Calculated properties

crystal & symmetry & theory & remark & light transmittance τ_v (metal film, thickness 10 nm, DMFT) [%] & paramagnetic gap from the DMFT optics calculation [eV] & DMFT optical spectral weight below 0.5 eV relative to band theory [%] & DMFT absorption coefficient at 5000 nm [per μm] & reflectivity at 5000 nm (DMFT) [%] & α_sol (flat surface, DMFT) [%] \\
\hline
Li2Ba3Fe4As6 & C2/m & r²SCAN+DMFT at 600 K with no U on the anions and a fixed double counting & as a metal, which may be false & 46 & 0.0 & 121 & 13.4 & 69 & 59 \\
XA-type Fe₂CoSi & - & r²SCAN+DMFT at 600 K with a fixed double counting & - & 22 & 0.0 & 70 & 22.7 & 80 & 40 \\
Co3Ir & Pm-3m & r²SCAN+DMFT at 600 K with a fixed double counting & - & 15 & 0.0 & 79 & 61.6 & 94 & 21 \\
La3 Mn4 Sn4 Sr1 & Pm, monoclinic & r²SCAN+DMFT at 600 K with a fixed double counting & - & 32 & 0.0 & 51 & 15.9 & 73 & 53 \\